Calculated properties

With dielectric-dependent range-separated hybrid r²SCAN, we obtain for substitutional Ge on the Ga site in freestanding GaS monolayer (remark: such values missed their lab check) a transition level above valence band (+1/0) of 2.67 eV, a transition level below conduction band (+1/0) of 1.62 eV, a transition level relative to the vacuum level (+1/0) of -4.66 eV, a transition level above valence band (0/-1) of 3.01 eV, a transition level below conduction band (0/-1) of 1.28 eV and a transition level relative to the vacuum level (0/-1) of -4.32 eV.
Calculations on a vacancy of S in free-standing monolayer PdS2 (pentagonal) with dielectric-dependent range-separated hybrid r²SCAN (remark: such values missed their lab check) yield a transition level above valence band (+1/0) of 0.15 eV, a transition level below conduction band (+1/0) of 2.61 eV, a transition level relative to the vacuum level (+1/0) of -6.38 eV, a transition level above valence band (0/-1) of 2.32 eV, a transition level below conduction band (0/-1) of 0.43 eV and a transition level relative to the vacuum level (0/-1) of -4.21 eV.
Calculations on molybdenum-site gadolinium (GdMo) in 2H-molybdenum disulphide with r²SCAN+rVV10 with HSE06 band edges (remark: not converged with the cell's size; the carriers may be the host's own; this method missed its lab check; 4f levels left out) yield a transition level above valence band (0/-1) of 0.17 eV, a transition level below conduction band (0/-1) of 1.31 eV, a transition level above valence band (-1/-2) of 0.91 eV and a transition level below conduction band (-1/-2) of 0.57 eV.
With HSE06 hybrid DFT, we obtain for carbon-site chromium (CrC) in 4H-silicon carbide (Wyckoff 2a site, 4-fold coordinated by Si, mean neighbour distance 1.89 Å) (remark: less sure for a partly filled d or f shell; a charge may not be stable; the host's gap may be too narrow; this method missed its lab check) a transition level above valence band (+3/+2) of 0.26 eV and a transition level below conduction band (+3/+2) of 2.88 eV.
Calculations on interstitial C in zinc-blende CdS (F-43m) with DD-RSH-CAM (remark: a lower state may be missing; this method missed its lab check) yield a transition level above valence band (+4/+3) of 0.57 eV, a transition level below conduction band (+4/+3) of 2.11 eV, a transition level above valence band (+3/+1) of 1.29 eV, a transition level below conduction band (+3/+1) of 1.39 eV, a transition level above valence band (+1/0) of 1.86 eV and a transition level below conduction band (+1/0) of 0.82 eV.
Calculations on interstitial silicon (Siᵢ) in low quartz (silica) (spin state with total moment 0 μB for defect charge +4 and 1 μB for defect charge +3, metastable form of the defect at charge +4) with HISS (remark: one charge is never the lowest (negative U); an unsure charge correction; this method missed its lab check) yield a transition level above valence band (+4/+3) of 2.19 eV and a transition level below conduction band (+4/+3) of 6.78 eV.
Calculations on a vanadium atom replacing one tungsten atom in a freestanding 2H-phase WSe₂ monolayer biaxially stretched by 4% with HSE06 hybrid DFT (remark: such values missed their lab check) yield a transition level above valence band (+1/0) of -0.11 eV, a transition level below conduction band (+1/0) of 1.60 eV, a transition level relative to the vacuum level (+1/0) of -5.71 eV, a transition level above valence band (0/-1) of 0.75 eV, a transition level below conduction band (0/-1) of 0.74 eV and a transition level relative to the vacuum level (0/-1) of -4.85 eV.
Calculations on a carbon interstitial defect (Cᵢ) in zinc blende gallium phosphide with HSE06 hybrid DFT (remark: a lower state may be missing; a charge may not be stable; this method missed its lab check) yield a transition level above valence band (-1/-2) of 2.03 eV and a transition level below conduction band (-1/-2) of 0.23 eV.
With r²SCAN with HSE06 band edges + a polaron self-interaction correction, we obtain for a tantalum interstitial defect (Taᵢ) in rhombohedral lithium niobate (R3c) (remark: a lower state may be missing; spin-orbit coupling matters here, and is left out; less sure for a partly filled d or f shell; an unsure finite-size correction; a charge may not be stable; the host's gap is unsure; the guest may have taken a host atom's site) a transition level above valence band (+5/+4) of 4.01 eV and a transition level below conduction band (+5/+4) of 1.02 eV.
With r²SCAN+rVV10+SOC, we obtain for substitutional Sb on the In site in freestanding InSe monolayer (remark: such values missed their lab check) a transition level above valence band (0/-1) of 2.07 eV, a transition level below conduction band (0/-1) of -0.02 eV, a transition level relative to the vacuum level (0/-1) of -4.17 eV, a transition level above valence band (-1/-2) of 2.69 eV, a transition level below conduction band (-1/-2) of -0.64 eV and a transition level relative to the vacuum level (-1/-2) of -3.55 eV.
Calculations on a hydrogen interstitial defect (Hᵢ) in rutile titanium dioxide with HSE06 hybrid DFT (remark: the host's gap is unsure; not checked against measurements) yield a transition level above valence band (+1/0) of 3.19 eV and a transition level below conduction band (+1/0) of 0.22 eV.
Calculations on an extra Tl atom in amorphous SiO2 (mean over cells' lowest sites) with HSE06 on r²SCAN geometries (remark: not checked against measurements; a learned potential made the glass; a charge between them is left out, as it didn't stay on the guest; inside a band) yield a transition level above valence band (+3/+1) of -0.62 eV.
With rev-vdW-DF2, we obtain for V_W with a neighbouring H adatom in free-standing 1L 2H-WS₂ (remark: such values missed their lab check) a transition level above valence band (+1/0) of 0.14 eV, a transition level below conduction band (+1/0) of 1.73 eV, a transition level relative to the vacuum level (+1/0) of -5.79 eV, a transition level above valence band (0/-1) of 1.11 eV, a transition level below conduction band (0/-1) of 0.76 eV and a transition level relative to the vacuum level (0/-1) of -4.82 eV.
With DD-RSH-CAM, we obtain for silicon-site gold (AuSi) in beta-silicon nitride (P6₃/m) (remark: spin-orbit coupling matters here, and is left out; less sure for a partly filled d or f shell) a transition level above valence band (+1/0) of 0.95 eV, a transition level below conduction band (+1/0) of 5.93 eV, a transition level above valence band (0/-1) of 1.73 eV, a transition level below conduction band (0/-1) of 5.15 eV, a transition level above valence band (-1/-2) of 2.87 eV and a transition level below conduction band (-1/-2) of 4.01 eV.
Calculations on a boron interstitial defect (Bᵢ) in monoclinic YAl₃N₄ (Cm) (ordered alloy) with DD-RSH-CAM (remark: a lower state may be missing; the guest may have taken a host atom's site; this method missed its lab check) yield a transition level above valence band (+3/+1) of 3.02 eV and a transition level below conduction band (+3/+1) of 1.25 eV.
With r2SCAN meta-GGA, we obtain for a vacancy of Ga in CuAu-I ordered InGaAs2 (P-4m2) (an ordered alloy, in its lowest form at each charge) (remark: one charge would lose its carrier to a band; not checked against measurements) a transition level above valence band (-2/-3) of 0.38 eV, a pressure coefficient of the transition level's height above the valence band (-2/-3) of 5 meV/GPa and a pressure coefficient of the transition level's depth below the conduction band (-2/-3) of 91 meV/GPa.